DFT results

Formula	Space group	Functional	Result
Zr2ZnGa9	#123	r2SCAN meta-GGA	Re εr at 633 nm wavelength -16; imaginary dielectric function ε2(633 nm) 33
Pd5Au2Zn2	#12	r2SCAN meta-GGA	reflectance (λ = 450 nm) 55 %; reflectance (λ = 550 nm) 61 %; reflectance (λ = 633 nm) 63 %; reflectance (λ = 650 nm) 63 %
CsRhTe2	#166	r2SCAN meta-GGA	r2SCAN Eg w/o SOC 0.85 eV
ScZrAs2	R-3m	r2SCAN meta-GGA	D(EF) 0.43 per eV per atom
C13H13NO2S	P21	r2SCAN+rVV10	density of states effective mass for electrons 4.8 mₑ; CB effective density of states at room temperature 2.6e+20 cm^-3; energy separation to the next conduction band 0.00 eV; effective hole mass 9.6 mₑ; hole density-of-states effective mass 6.3 mₑ; effective valence band density of states (300 K) 4e+20 cm^-3
Ca2PdCu3As4	P-4m2	r2SCAN meta-GGA	distance between the nearest copper and arsenic atoms 2.36 Å; distance between the nearest palladium and arsenic atoms 2.53 Å; distance between the nearest calcium and arsenic atoms 3.19 Å
TlCrO4Br	C2/m	HSE06 hybrid DFT	calculated E_gap 2.51 eV
CsCeMnSe3	#63	r2SCAN+rVV10	net magnetic moment μ 0.00 μB/atom
Sc6Sb3As2Te	#12	r2SCAN meta-GGA	D(EF) 0.23 per eV per atom
Ti2ON2	#1	r2SCAN shifted to the HSE06 gap	index of refraction at 55° to the a-axis for a wavelength of 589 nm 3.26; refractive index for 589 nm light polarised perpendicular to (010) 3.31; 589 nm refractive index for polarization 35° off the c-axis 3.34
CrNi6Zn	P4/mmm	r2SCAN meta-GGA	spectral width of the indefinite-permittivity range 0.00 eV; mean imaginary part of the interband dielectric function from 800 to 2500 nm 62
LaThN2	#166	r2SCAN meta-GGA	reflectance (λ = 450 nm) 17 %; reflectance (λ = 550 nm) 7 %; reflectance (λ = 633 nm) 14 %; reflectance (λ = 650 nm) 30 %
RbLiN2H4S2O6	#2	r2SCAN meta-GGA	mh* at 23° from [101] 16 mₑ; mh* at 14° from [11−1] 27 mₑ
Sc3Ni3In	#63	r2SCAN meta-GGA	free-carrier plasma frequency 3.16 eV; rms band velocity at the Fermi level 3.25 ×10⁵ m/s; ρ0λ product 17.4 ×10⁻¹⁶ Ω m²; lowest plasma frequency ωp 2.09 eV; max. plasma freq. 4.32 eV; ρ × λ (best axis) 9.65 ×10⁻¹⁶ Ω m²
La2RhGa2	#12	r2SCAN meta-GGA	interband part of Im ε(ω) at a photon energy of 3 eV 12; interband part of Im ε(ω) at a photon energy of 5 eV 7.4
Sr8AuP5	#82	r2SCAN+rVV10	density of states effective mass for electrons 6.8 mₑ; CB effective density of states at room temperature 4.4e+20 cm^-3; energy separation to the next conduction band 0.10 eV; effective hole mass 1.7 mₑ; hole density-of-states effective mass 3.4 mₑ; effective valence band density of states (300 K) 1.6e+20 cm^-3
Zr3C2	#164	r2SCAN meta-GGA	CIE L* 70; a* value 5; yellowness (b*) 3; CIELAB chroma C* 6
Hf4IrSi	#124	r2SCAN meta-GGA	formation energy per atom -0.71 eV atom⁻¹
RhPd2Pt	P4/mmm	r2SCAN meta-GGA	formation energy per atom 0.02 eV atom⁻¹
Y2Pd4GaSi3	#115	r2SCAN meta-GGA	spectral width of the indefinite-permittivity range 0.00 eV; mean imaginary part of the interband dielectric function from 800 to 2500 nm 31
Hf3CoPd2Al3	#189	r2SCAN meta-GGA	abs(CQ) for Co 41.2 MHz; highest nuclear quadrupole resonance frequency of cobalt 8.82 MHz; Vzz at the Pd nucleus 16.1 ×10²¹ V/m²; EFG asymmetry parameter η at the Pd site 0.00; abs(CQ) for Pd 257 MHz; highest nuclear quadrupole resonance frequency of palladium 77.1 MHz
NiCoCrO4	#76	r2SCAN+U	calculated direct gap Eg^dir 1.93 eV
Rb2KCdF5	#71	HSE06 hybrid DFT	calculated E_gap 6.01 eV
AuV2Te6	#12	r2SCAN+rVV10	C11 62.2 GPa; C12 35.9 GPa; C13 14.7 GPa; C22 84.6 GPa; C23 13.7 GPa; C33 90.8 GPa